Simulation summary

Crystal, Method, Remark, Activation energy from the adsorbed reactant [eV]
"loss of one Br atom from adsorbed MoBr2 to the Mo(111) surface, leaving MoBr* and Br*", r2SCAN+rVV10//rev-vdW-DF2, the same calculation in rev-vdW-DF2 missed its lab check; the saddle is mainly another motion than the bond's breaking, 0.18